With DFT-r2SCAN, we obtain for In2ZnZr3 (P4/mmm, tetragonal) (remark: metallic, and in good metals electrons carry most of the heat) an electronic thermal conductivity from the Wiedemann–Franz law at 300 K of 23 W/mK, a B/G of 2.00, a longitudinal sound velocity of 4.74 km s⁻¹, a shear-wave speed c_s of 2.60 km s⁻¹, a mean acoustic wave velocity of 2.90 km s⁻¹, a Θ_D of 314 K and an amorphous limit of the lattice thermal conductivity of 0.73 W/mK.

Calculations on Mo2VTi2 (R-3m, rhombohedral) with DFT-r2SCAN (remark: metallic, and in good metals electrons carry most of the heat) yield an electronic thermal conductivity from the Wiedemann–Franz law at 300 K of 13 W/mK, a B/G of 3.48, a longitudinal sound velocity of 5.68 km s⁻¹, a shear-wave speed c_s of 2.59 km s⁻¹, a mean acoustic wave velocity of 2.92 km s⁻¹, a Θ_D of 349 K and an amorphous limit of the lattice thermal conductivity of 0.98 W/mK.

Calculations on Heusler GaMnIr2 with DFT-r2SCAN (remark: metallic, and in good metals electrons carry most of the heat) yield a PBEsol Wiedemann-Franz electronic thermal conductivity κ_el at 300 K of 25 W/mK, a B/G of 2.56, a longitudinal sound velocity of 4.87 km s⁻¹, a shear-wave speed c_s of 2.47 km s⁻¹, a mean acoustic wave velocity of 2.77 km s⁻¹, a Θ_D of 343 K and an amorphous limit of the lattice thermal conductivity of 0.95 W/mK.

With DFT-r2SCAN, we obtain for SmCuSb2 (P4/nmm) (remark: metallic, and in good metals electrons carry most of the heat) an electronic thermal conductivity from the Wiedemann–Franz law at 300 K of 34 W/mK, a B/G of 2.36, a longitudinal sound velocity of 3.82 km s⁻¹, a shear-wave speed c_s of 1.99 km s⁻¹, a mean acoustic wave velocity of 2.22 km s⁻¹, a Θ_D of 231 K and an amorphous limit of the lattice thermal conductivity of 0.53 W/mK.

Calculations on Sc3NiZn2 (P4/mmm) with DFT-r2SCAN (remark: metallic, and in good metals electrons carry most of the heat) yield an electronic thermal conductivity from the Wiedemann–Franz law at 300 K of 28 W/mK, a B/G of 1.94, a longitudinal sound velocity of 5.48 km s⁻¹, a shear-wave speed c_s of 3.03 km s⁻¹, a mean acoustic wave velocity of 3.38 km s⁻¹, a Θ_D of 387 K and an amorphous limit of the lattice thermal conductivity of 0.95 W/mK.

Calculations on ZrScLa2P4 (P2/m, monoclinic) with DFT-r2SCAN (remark: metallic, and in good metals electrons carry most of the heat) yield an electronic thermal conductivity from the Wiedemann–Franz law at 300 K of 36 W/mK, a B/G of 1.60, a longitudinal sound velocity of 6.00 km s⁻¹, a shear-wave speed c_s of 3.50 km s⁻¹, a mean acoustic wave velocity of 3.88 km s⁻¹, a Θ_D of 408 K and an amorphous limit of the lattice thermal conductivity of 0.90 W/mK.

Calculations on CaAg5 (F-43m) with DFT-r2SCAN (remark: metallic, and in good metals electrons carry most of the heat) yield an electronic thermal conductivity from the Wiedemann–Franz law at 300 K of 58 W/mK, a B/G of 3.22, a longitudinal sound velocity of 3.67 km s⁻¹, a shear-wave speed c_s of 1.72 km s⁻¹, a mean acoustic wave velocity of 1.94 km s⁻¹, a Θ_D of 213 K and an amorphous limit of the lattice thermal conductivity of 0.54 W/mK.

With DFT-r2SCAN, we obtain for Ti4InC2Se (P-6m2) (remark: metallic, and in good metals electrons carry most of the heat) an electronic thermal conductivity from the Wiedemann–Franz law at 300 K of 42 W/mK, a B/G of 1.31, a longitudinal sound velocity of 7.11 km s⁻¹, a shear-wave speed c_s of 4.37 km s⁻¹, a mean acoustic wave velocity of 4.83 km s⁻¹, a Θ_D of 593 K and an amorphous limit of the lattice thermal conductivity of 1.5 W/mK.

With DFT-r2SCAN, we obtain for Hf4GaC2 (Cmcm) (remark: metallic, and in good metals electrons carry most of the heat) an electronic thermal conductivity from the Wiedemann–Franz law at 300 K of 22 W/mK, a B/G of 1.49, a longitudinal sound velocity of 5.22 km s⁻¹, a shear-wave speed c_s of 3.10 km s⁻¹, a mean acoustic wave velocity of 3.44 km s⁻¹, a Θ_D of 409 K and an amorphous limit of the lattice thermal conductivity of 1.0 W/mK.

With DFT-r2SCAN, we obtain for InAuPr (P-62m, hexagonal) (remark: metallic, and in good metals electrons carry most of the heat) an electronic thermal conductivity from the Wiedemann–Franz law at 300 K of 15 W/mK, a B/G of 2.77, a longitudinal sound velocity of 3.48 km s⁻¹, a shear-wave speed c_s of 1.72 km s⁻¹, a mean acoustic wave velocity of 1.93 km s⁻¹, a Θ_D of 197 K and an amorphous limit of the lattice thermal conductivity of 0.45 W/mK.

With DFT-r2SCAN, we obtain for HoIr2 (Fd-3m) (remark: metallic, and in good metals electrons carry most of the heat) an electronic thermal conductivity from the Wiedemann–Franz law at 300 K of 9.5 W/mK, a B/G of 2.33, a longitudinal sound velocity of 4.47 km s⁻¹, a shear-wave speed c_s of 2.34 km s⁻¹, a mean acoustic wave velocity of 2.61 km s⁻¹, a Θ_D of 299 K and an amorphous limit of the lattice thermal conductivity of 0.75 W/mK.

With DFT-r2SCAN, we obtain for InPdTi6 (Pm-3, cubic) (remark: metallic, and in good metals electrons carry most of the heat) an electronic thermal conductivity from the Wiedemann–Franz law at 300 K of 11 W/mK, a B/G of 2.16, a longitudinal sound velocity of 5.56 km s⁻¹, a shear-wave speed c_s of 2.98 km s⁻¹, a mean acoustic wave velocity of 3.33 km s⁻¹, a Θ_D of 385 K and an amorphous limit of the lattice thermal conductivity of 0.97 W/mK.

Calculations on NiCuTe (F-43m, cubic) with DFT-r2SCAN (remark: metallic, and in good metals electrons carry most of the heat) yield an electronic thermal conductivity from the Wiedemann–Franz law at 300 K of 42 W/mK, a B/G of 5.10, a longitudinal sound velocity of 4.14 km s⁻¹, a shear-wave speed c_s of 1.63 km s⁻¹, a mean acoustic wave velocity of 1.85 km s⁻¹, a Θ_D of 216 K and an amorphous limit of the lattice thermal conductivity of 0.64 W/mK.

Calculations on GaZn2Sc (P4/mmm, tetragonal) with DFT-r2SCAN (remark: metallic, and in good metals electrons carry most of the heat) yield an electronic thermal conductivity from the Wiedemann–Franz law at 300 K of 45 W/mK, a B/G of 1.76, a longitudinal sound velocity of 4.97 km s⁻¹, a shear-wave speed c_s of 2.83 km s⁻¹, a mean acoustic wave velocity of 3.14 km s⁻¹, a Θ_D of 368 K and an amorphous limit of the lattice thermal conductivity of 0.91 W/mK.

With DFT-r2SCAN, we obtain for Ag4Mg (I4/m, tetragonal) (remark: metallic, and in good metals electrons carry most of the heat) an electronic thermal conductivity from the Wiedemann–Franz law at 300 K of 250 W/mK, a B/G of 3.08, a longitudinal sound velocity of 3.88 km s⁻¹, a shear-wave speed c_s of 1.85 km s⁻¹, a mean acoustic wave velocity of 2.08 km s⁻¹, a Θ_D of 239 K and an amorphous limit of the lattice thermal conductivity of 0.63 W/mK.

Calculations on SnInAu (F-43m, cubic) with DFT-r2SCAN (remark: metallic, and in good metals electrons carry most of the heat) yield an electronic thermal conductivity from the Wiedemann–Franz law at 300 K of 60 W/mK, a B/G of 4.16, a longitudinal sound velocity of 3.14 km s⁻¹, a shear-wave speed c_s of 1.34 km s⁻¹, a mean acoustic wave velocity of 1.51 km s⁻¹, a Θ_D of 155 K and an amorphous limit of the lattice thermal conductivity of 0.39 W/mK.

Calculations on W3Ta5 (P4/mmm, tetragonal) with DFT-r2SCAN (remark: metallic, and in good metals electrons carry most of the heat) yield an electronic thermal conductivity from the Wiedemann–Franz law at 300 K of 67 W/mK, a B/G of 3.67, a longitudinal sound velocity of 4.29 km s⁻¹, a shear-wave speed c_s of 1.92 km s⁻¹, a mean acoustic wave velocity of 2.17 km s⁻¹, a Θ_D of 250 K and an amorphous limit of the lattice thermal conductivity of 0.68 W/mK.

Calculations on Ni7B3 (P6_3mc, hexagonal) with DFT-r2SCAN (remark: metallic, and in good metals electrons carry most of the heat) yield an electronic thermal conductivity from the Wiedemann–Franz law at 300 K of 23 W/mK, a B/G of 3.29, a longitudinal sound velocity of 6.45 km s⁻¹, a shear-wave speed c_s of 3.00 km s⁻¹, a mean acoustic wave velocity of 3.38 km s⁻¹, a Θ_D of 484 K and an amorphous limit of the lattice thermal conductivity of 1.6 W/mK.

Calculations on AlTiCu2 (Fm-3m, cubic) with DFT-r2SCAN (remark: metallic, and in good metals electrons carry most of the heat) yield an electronic thermal conductivity from the Wiedemann–Franz law at 300 K of 47 W/mK, a B/G of 2.24, a longitudinal sound velocity of 6.18 km s⁻¹, a shear-wave speed c_s of 3.27 km s⁻¹, a mean acoustic wave velocity of 3.65 km s⁻¹, a Θ_D of 458 K and an amorphous limit of the lattice thermal conductivity of 1.3 W/mK.

With DFT-r2SCAN, we obtain for CoNi2 (Immm) (remark: metallic, and in good metals electrons carry most of the heat) a PBEsol Wiedemann-Franz electronic thermal conductivity κ_el at 300 K of 410 W/mK, a B/G of 2.19, a longitudinal sound velocity of 6.24 km s⁻¹, a shear-wave speed c_s of 3.32 km s⁻¹, a mean acoustic wave velocity of 3.71 km s⁻¹, a Θ_D of 504 K and an amorphous limit of the lattice thermal conductivity of 1.5 W/mK.

With DFT-r2SCAN, we obtain for Sn2Fe (I4/mcm, tetragonal) (remark: metallic, and in good metals electrons carry most of the heat) a PBEsol Wiedemann-Franz electronic thermal conductivity κ_el at 300 K of 21 W/mK, a B/G of 1.33, a longitudinal sound velocity of 4.40 km s⁻¹, a shear-wave speed c_s of 2.69 km s⁻¹, a mean acoustic wave velocity of 2.97 km s⁻¹, a Θ_D of 330 K and an amorphous limit of the lattice thermal conductivity of 0.76 W/mK.

With DFT-r2SCAN, we obtain for AlZr3N (Cmcm, orthorhombic) (remark: metallic, and in good metals electrons carry most of the heat) an electronic thermal conductivity from the Wiedemann–Franz law at 300 K of 23 W/mK, a B/G of 1.50, a longitudinal sound velocity of 6.79 km s⁻¹, a shear-wave speed c_s of 4.04 km s⁻¹, a mean acoustic wave velocity of 4.47 km s⁻¹, a Θ_D of 513 K and an amorphous limit of the lattice thermal conductivity of 1.2 W/mK.

With DFT-r2SCAN, we obtain for In8PtCa2 (P4/mmm, tetragonal) (remark: metallic, and in good metals electrons carry most of the heat) an electronic thermal conductivity from the Wiedemann–Franz law at 300 K of 34 W/mK, a B/G of 2.00, a longitudinal sound velocity of 3.50 km s⁻¹, a shear-wave speed c_s of 1.92 km s⁻¹, a mean acoustic wave velocity of 2.14 km s⁻¹, a Θ_D of 220 K and an amorphous limit of the lattice thermal conductivity of 0.49 W/mK.

With DFT-r2SCAN, we obtain for HfTi3P2 (I4mm) (remark: metallic, and in good metals electrons carry most of the heat) an electronic thermal conductivity from the Wiedemann–Franz law at 300 K of 35 W/mK, a B/G of 1.80, a longitudinal sound velocity of 6.40 km s⁻¹, a shear-wave speed c_s of 3.61 km s⁻¹, a mean acoustic wave velocity of 4.02 km s⁻¹, a Θ_D of 481 K and an amorphous limit of the lattice thermal conductivity of 1.2 W/mK.